r²SCAN0 gives zinc-blende SiGe (remark: doubtful: it includes the strain energy of another functional's geometry) a ΔE vs. P4322 order of 3.202 meV per atom.